Computed values

| crystal | symmetry | measured | functional | ion-clamped dielectric constant (r²SCAN) |
|---|---|---|---|---|
| AgCu2Ga3O6 | P-3m1 | - | r2SCAN meta-GGA | 5.49 |
| Zn8In3Ga5O20 | No. 1 | - | r2SCAN meta-GGA | 4.04 |
| YBiO3 | No. 148 | - | r2SCAN meta-GGA | 4.25 |
| Sr3MgCdAs2Se2 | P63mc | - | r2SCAN meta-GGA | 6.57 |
| BaLuHO2 | P4/mmm | - | r2SCAN meta-GGA | 4.27 |
| Zn2(N3)N | No. 33 | - | r2SCAN meta-GGA | 4.38 |
| Li3CuMgBeAl4Se2S8 | No. 1 | - | r2SCAN meta-GGA | 4.57 |
| ZnGaBr3 | P21/c | - | r2SCAN meta-GGA | 3.69 |
| CdBe3Te4 | No. 121 | - | r2SCAN meta-GGA | 7.16 |
| luzonite-type In0.75Ga0.25As | No. 215 | - | r2SCAN meta-GGA | 13.08 |
| Tl3SrHgTa3O14 | No. 166 | - | r2SCAN meta-GGA | 5.99 |
| TaCu7P4 | No. 215 | - | r2SCAN meta-GGA | 22.16 |
| Lu7GeNb7WO32 | No. 1 | - | r2SCAN meta-GGA | 4.82 |
| Rb3Sc3Te2Se4 | No. 164 | - | r2SCAN meta-GGA | 6.37 |
| CaMgInSiAs | No. 156 | - | r2SCAN meta-GGA | 12.61 |
| RbNbSe2 | No. 194 | - | r2SCAN meta-GGA | 11.17 |
| RaHfN2 | No. 129 | - | r2SCAN meta-GGA | 6.47 |
| Ca3CuGa2P3S | No. 160 | - | r2SCAN meta-GGA | 9.17 |
| Ta3Co3GaSiAs | No. 21 | - | r2SCAN meta-GGA | 18.66 |
| Lu2CdSe4 | No. 227 | - | r2SCAN meta-GGA | 6.52 |
| lead aluminate (PbAl2O4) | No. 63 | - | r2SCAN meta-GGA | 3.68 |
| ZnV2O6 | C2/m | - | r2SCAN meta-GGA | 4.46 |
| Rb2CaCdF6 | No. 127 | - | r2SCAN meta-GGA | 2.19 |
| Cs3Li2CuSeS2 | No. 59 | - | r2SCAN meta-GGA | 4.68 |
| KZnH3 | P212121 | - | r2SCAN meta-GGA | 2.95 |
| Sr7Al4O12Te | No. 123 | - | r2SCAN meta-GGA | 3.90 |
| K2ZnZrSe3S | No. 6 | - | r2SCAN meta-GGA | 6.01 |
| κ-aluminum(III) oxide | - | Al2O3 (phase not stated): electronic permittivity = 3.1 (square of refractive index) | r2SCAN meta-GGA | 3.03 |
| MgWN2 | No. 160 | - | r2SCAN meta-GGA | 9.78 |
| PF5 | P63/mmc | - | r2SCAN meta-GGA | 1.81 |
| ditantalum pentoxide (Ta2O5) | No. 82 | Ta2O5 (phase not stated): electronic permittivity = 4.8 | r2SCAN meta-GGA | 4.60 |
| YbGaAlSe2S2 | No. 75 | - | r2SCAN meta-GGA | 6.91 |